| crystal | space group | system | theory | remark | result |
|---|---|---|---|---|---|
| SrAgSBr | P4/nmm, no. 129 | - | r²SCAN | - | conduction-band effective mass 0.35 m₀ |
| tantalum niobium nitride (TaNbN₂) | Pmm2, no. 25 | under biaxial strain of +3% in the (001) plane | r²SCAN | - | DOS near EF (about ±0.2 eV) 0.041 states/eV per atom |
| CsRbClI | P4mm, no. 99 | under biaxial strain of -3.6% in the (001) plane | GGA-PBEsol | without LO-TO splitting | highest optical phonon frequency at Γ 112 1/cm |
| bismuth yttrium scandium oxide (Bi₂YScO₆) | P3m1, no. 156 | - | vdW-DF | - | hole effective mass (harmonic mean over directions) 0.575 m₀ |
| Al₄P₃As | Amm2, no. 38 | uniaxial [010] strain of +2.4%, laterally clamped | GGA-PBEsol | - | hole effective mass (harmonic mean over directions) 0.306 m₀; strain energy per atom 5.501 meV/atom; uniaxial normal stress (compression negative) 3.433 GPa |
| WMoAl₄ intermetallic | F222, no. 22 | - | vdW-DF2 | - | DOS near EF (about ±0.2 eV) 0.457 states/eV per atom |
| InGe₂SbS₅ | - | isolated sheet | r²SCAN | doubtful | ionisation energy 6.18 eV |
| strontium titanium ruthenium silicide (SrTiRu₆Si₄) | P6/mmm, no. 191 | - | GGA-PBEsol | - | atomic volume 15.6 Å³ per atom |
| magnesium zinc sulfide (MgZn₃S₄) | P3m1, no. 156 | under biaxial strain of +3% in the (0001) plane | MACE-MPA-0+D3(BJ) (machine-learned potential) | - | strain energy per atom 14.59 meV/atom; mean in-plane stress σ∥ (positive = tensile) 3.697 GPa |
| Zn₃SSeTe | Cm, no. 8 | -2.4% [010] uniaxial strain | Stillinger-Weber (force field) | - | atomic volume 23.6 Å³ per atom |
| tin antimonide (SnSb) | P6/mmm, no. 191 | - | LDA | - | lowest zone-center optical phonon frequency (negative if imaginary) 25.94 1/cm |
| strontium lead tin fluoride (Sr₂PbSnF₈) | P4mm, no. 99 | - | LDA | - | hole effective mass (harmonic mean over directions) 3.362 m₀ |